Within vdW-DF2, ZrSiC2 [P63mc] is found to have a harmonic mean of the directional hole effective masses of 0.906 m0, a Hill shear modulus of 47.42 GPa, an isotropic Young's modulus in the Voigt–Reuss–Hill (VRH) scheme of 127.4 GPa, an elastic modulus C11 of 228.2 GPa and an elastic modulus C12 of 79.85 GPa.